Computed values

Within r2SCAN, barium tantalum oxide (BaTa7O9) (P4/mmm) is found to have a magnetization M of 0.00 μB per atom.